We ran r2SCAN meta-GGA on MgTiS3 (space group C2/c) and found that its formation energy from the elements is -1.42 eV per atom.

We ran LAK on Cd3AuCa (space group I4mm) (remark: doubtful: it includes the strain energy of another functional's geometry) and found that its formation energy from the elements is -0.31 eV per atom.

We ran DFT-LDA on Heusler Rh2MnSi and found that its formation energy from the elements is -0.44 eV per atom.

When InCuSiTe4 (space group I-4) is calculated with HSE06 hybrid DFT, the formation energy from the elements is -0.29 eV per atom.

When Al4CuNiRh2 (space group Amm2) is calculated with PET-OMat-S (machine-learned potential), the formation energy from the elements is -0.74 eV per atom.

When Y4Cu4Se3STe4 (space group Pm) is calculated with HSE06 hybrid DFT, the formation energy from the elements is -1.29 eV per atom.

We ran PET-OMat-S (machine-learned potential) on HfTi2CrC2N2 (space group Cm) (ordering with Cm symmetry, 54% of pairs unlike) and found that its formation energy from the elements is -1.05 eV per atom.

When Cd5Hg3Se6Te2 (space group R3m) is calculated with r2SCAN meta-GGA, the formation energy from the elements is -0.51 eV per atom.

We ran r2SCAN+D3(BJ) on KrF3 (space group P21/c) and found that its formation energy from the elements is -0.01 eV per atom.

When VCsN2 (space group Fd-3m) is calculated with PET-MAD-S 1.6 (machine-learned potential), the formation energy from the elements is -0.99 eV per atom.

When CsPtF6 (space group R-3m) is calculated with DFT (PBEsol), the formation energy from the elements is -1.78 eV per atom.

We ran DFT-LDA on ReTaTe4 (space group Pmma) and found that its formation energy from the elements is -0.23 eV per atom.

When CuNi5Sb2 (space group R3m) (ordering with R3m symmetry, 75% of pairs unlike) is calculated with DFT (PBEsol), the formation energy from the elements is -0.07 eV per atom.

We ran PET-OMat-S (machine-learned potential) on CuV2Se4 (space group C2/m) and found that its formation energy from the elements is -0.57 eV per atom.

When Zn2CoSc3 (space group P4/mmm) is calculated with PET-OMat-S (machine-learned potential), the formation energy from the elements is -0.37 eV per atom.

We ran vdW-DF-cx on GePtS3Se (space group Pm) and found that its formation energy from the elements is -0.49 eV per atom.